Simulation summary

Crystal & Case & Functional & Remark & NQCC C_Q for ¹⁷O [MHz] \\
\hline
low-density amorphous InGaZnO4 (5.53 g/cm³) & O atom (bonded to 1 In, 1 Ga and 1 Zn; 2.67 Å from the defect) at an O vacancy (charge +2; the missing O was bonded to 1 In and 2 Ga; nearest metals In at 2.1 Å, Ga at 2.6 Å, Ga at 2.6 Å, In at 3.3 Å and Zn at 3.4 Å) & HSE06 on r²SCAN geometries & such values missed their lab check; a learned potential made the glass & 5.34 \\